When the (001) face of BiAsS₃ (#62) (thickness t = 19.5 Å) is calculated with HSE06 hybrid DFT, the surface energy is 0.1 J/m².
We ran WC on the (110) surface of Ti4MoNi (P4/mmm) (4.4 Å film) (remark: doubtful: it includes the strain energy of another functional's geometry) and found that its surface energy is 2.2 J/m².
When the (100) surface of TiCu4 (I4/m) (8.7 Å film) is calculated with OFR2 (remark: doubtful: it includes the strain energy of another functional's geometry), the surface energy is 2.2 J/m².
When the (110) surface of PtHg (P4/mmm) (8.4 Å film) is calculated with r2SCAN meta-GGA, the surface energy is 1.0 J/m².